First-principles data

I-42m Cu2CdSiTe4(110) on R-3m RbHoS2(10-14) / r2SCAN+rVV10 / ideal work of separation (W_sep) 0.405 J/m^2 / d_min (film–substrate) 2.19 Å / dipole potential step across the interface 0.644 eV
rock-salt NbN(100)/Ga2Se3(010) / r2SCAN+rVV10 (remark: this method failed a lab check: work of separation) / ideal work of separation (W_sep) 1.07 J/m^2
Na2Te(110)/Ge3N4(10-10) / r2SCAN+rVV10 / ideal work of separation (W_sep) 1.21 J/m^2 / d_min (film–substrate) 2.13 Å / dipole potential step across the interface -1.04 eV
trigonal La2O3(01-11)/monoclinic BiVO4(010), coincidence cell 3 / r2SCAN+rVV10 / ideal work of separation (W_sep) 1.08 J/m^2 / d_min (film–substrate) 2.08 Å / dipole potential step across the interface -1.66 eV
ScSb(100)/TiSb2(110) / r2SCAN+rVV10 / ideal work of separation (W_sep) 1.03 J/m^2 / d_min (film–substrate) 2.81 Å / work function of ScSb minus that of TiSb2 -0.493 eV
Fm-3m Al(111) on R-3m RbYS2(10-14) / r2SCAN+rVV10 (remark: this method failed a lab check: work of separation) / ideal work of separation (W_sep) 0.566 J/m^2
zinc-blende BN(110)/InAs(110) / r2SCAN+rVV10 / ideal work of separation (W_sep) 0.393 J/m^2 / d_min (film–substrate) 2.29 Å / dipole potential step across the interface 0.856 eV
CuGaO2(01-12)/NbFeSb(100) / r2SCAN+rVV10 / ideal work of separation (W_sep) 1.41 J/m^2 / d_min (film–substrate) 1.97 Å / dipole potential step across the interface 0.164 eV
RbTmS2(0001)/MgI2(0001) / r2SCAN+rVV10 / ideal work of separation (W_sep) 0.150 J/m^2 / d_min (film–substrate) 3.88 Å / dipole potential step across the interface -0.474 eV
Nb(110)/LaVO4(010) / r2SCAN+rVV10 (remark: this method failed a lab check: work of separation) / ideal work of separation (W_sep) 2.05 J/m^2
BaAgSb(0001)/rhombohedral Al2O3(0001) / r2SCAN+rVV10 / ideal work of separation (W_sep) 1.40 J/m^2 / d_min (film–substrate) 2.53 Å / dipole potential step across the interface -0.710 eV
Ba3P2O8(0001)/Bi2Te2S(0001) / r2SCAN+rVV10 / ideal work of separation (W_sep) 0.242 J/m^2 / d_min (film–substrate) 3.54 Å / dipole potential step across the interface -0.266 eV
BaZrO3(110)/t-ZrO2(100), coincidence cell 2 / r2SCAN+rVV10 / ideal work of separation (W_sep) 1.96 J/m^2 / d_min (film–substrate) 2.01 Å / dipole potential step across the interface -0.0577 eV
NbSe3(001)/SiO2(001) (I-42d) / r2SCAN+rVV10 (remark: this method failed a lab check: work of separation) / ideal work of separation (W_sep) 0.944 J/m^2
I41/amd Sn(101) on Fm-3m PaN(111) / r2SCAN+rVV10 / ideal work of separation (W_sep) 2.68 J/m^2 / d_min (film–substrate) 3.16 Å / work function of Sn minus that of PaN 0.898 eV
Pnma Co2Si(001) on R-3m YOF(0001), fit 2 / r2SCAN+rVV10 (remark: this method failed a lab check: work of separation) / ideal work of separation (W_sep) 0.468 J/m^2